DFT results

compound & symmetry & case & experiment & theory & remark & result \\
\hline
aqueous cleavage of the Ge-O bond of Ge(GeH3)3-OGeH3 (a cluster model of germanium's native oxide) by OH⁻ & - & extra explicit waters: 3, etchant: 1 M, mechanism: associative & - & ωB97M-V/C-PCM//B3LYP-D4 & this method missed its lab check; no saddle was found, so a constrained structure stands in for it & Gibbs free energy change ΔG on going from the separated reactants to the second TS (Ge–O scission) at 25 °C 42.2 kJ/mol \\
OH⁻-mediated Ga–P bond scission in the GaP model cluster Ga(OH)$_2$(H$_2$O)-PH$_2$ in water & - & microsolvated by 4 additional H2O, c(etchant) = 1 mol/L, bond hydrolysis & - & B3LYP-D4/C-PCM & this method missed its lab check; the vibrations don't confirm a saddle; the metal has fewer neighbors than in many solids, so may react far more easily than its film; the metal may hold too few waters; ωB97M-V's barriers on metals are below measured ones & Gibbs energy change at 25 °C on going from the structure at the foot of the ωB97M-V barrier to the one at its top 102.5 kJ/mol \\
W & Pm$\bar{3}$n & - & W (bcc, Im-3m): bulk modulus = 311 GPa & r2SCAN meta-GGA & - & bulk modulus B$_0$ 314 GPa \\
pair of neutral Ca and Zn atoms in vacuum & - & lowest potential curve found, separated-atom asymptote set to zero & - & scalar-relativistic LDA & not checked against measurements & interaction energy ΔE$_{int}$ at 1.8 Å 5.022 eV; interaction energy ΔE$_{int}$ at 2 Å 2.791 eV; interaction energy ΔE$_{int}$ at 2.2 Å 1.578 eV; interaction energy ΔE$_{int}$ at 2.4 Å 0.815 eV; interaction energy ΔE$_{int}$ at 2.6 Å 0.265 eV; interaction energy ΔE$_{int}$ at 2.8 Å -0.035 eV \\
gas-phase ion-pair formation e⁻ + Fe(acac)2 → Fe(acac)⁺ + acac⁻ + e⁻ & - & acac: acetylacetonato & - & r2SCAN-D4//ωB97X-D3(BJ) & not checked against measurements & thermodynamic energy threshold E$_{thr}$ at 0 K 8.39 eV \\
Si$_{30}$B$_8$O$_{72}$ glass (a borosilicate with cation ratio B:Si = 4:15) & - & reaction B-O + H2O → B-OH + H-O of one molecule with one B-O bond, one scissile bond (1.37 Å, chosen for a low TS), attacked B center bound to 3 O, leaving-group O to 1 B and 1 Si at 124° to the scissile bond & - & r2SCAN+rVV10 & the glass is a bond-switching model & calculated Γ-point band gap of the cell before the molecule is introduced 6.20 eV; calculated Γ–Γ gap of the periodic cell at the reactant-complex geometry 5.79 eV; calculated E$_g$(Γ) at the transition state 6.12 eV; calculated product-state energy gap of the cell at the Gamma point 6.19 eV \\
a-In–Ga–Zn–O with cation ratio In:Ga:Zn = 5:1:3 & - & O atom (bonded to 2 In and 2 Zn; 3.87 Å from the defect) at interstitial H (charge -1; as H on metal; nearest metals In at 1.9 Å, In at 1.9 Å, In at 2.5 Å, In at 2.8 Å and Zn at 3.3 Å) & - & r2SCAN meta-GGA & such values missed their lab check; a learned potential made the glass; usually not the lowest form at this charge & ¹⁷O quadrupole coupling C_Q (eQV_zz/h) 2.11 MHz; η$_Q$ 0.67 \\
iPrOH adsorbed on bare MgO(100) & - & non-dissociative adsorption, θ = 0.71 nm⁻² & - & ωB97M-V//r2SCAN+rVV10 & - & adsorbate binding energy E$_b$ (more negative = stronger binding) -0.78 eV \\
third intermediate in the aqueous oxidation of the In-P bond of In(OH)2(H2O)-PH2 (a cluster model of InP) by H2O2 & - & 3 further explicit waters, etchant at 1 mol/L, multistep oxidation; at this point: with the bond whole and a new group other than water on the metal after the oxidant has split & - & ωB97M-V/SMD//B3LYP-D4 & - & In-P Wiberg bond order (bond to the leaving group) 0.68; IAO charge on the central In atom 1.37 e; IAO charge q(P) of the leaving atom 0.84 e \\
Li$_4$Ba$_3$Bi$_4$ & Immm & r2SCAN-relaxed structure, a < b < c & - & LAK & without dispersion, so weakly bound layers or chains may lie too far apart & G/A (ballistic) across (001) 0.0181 ×10¹⁵ S/m²; G/A (ballistic) across (100) 0.0573 ×10¹⁵ S/m²; G/A (ballistic) across (010) 0.0935 ×10¹⁵ S/m²; G/A (ballistic) across (110) 0.0739 ×10¹⁵ S/m²; G/A (ballistic) across (101) 0.0557 ×10¹⁵ S/m²; G/A (ballistic) across (011) 0.0864 ×10¹⁵ S/m² \\
ALD surface step HCOOH* + O* → HCOO* + OH* on Mo(110) with 10.7 nm⁻² of preadsorbed O & - & in-plane cell area 1.12 nm² & - & RPBE//rev-vdW-DF2 & the layer rearranges into a lower form than its reference; the layer has a lower arrangement that the search missed & activation energy relative to the separately adsorbed reactants 0.25 eV \\
the reaction CH3I* → CH3* + I* on Si-terminated Mo3Si(110) & - & - & - & RPBE//rev-vdW-DF2 & - & activation energy from the adsorbed reactant 0.88 eV; energy of the activated complex relative to the reactant in the gas phase 0.74 eV \\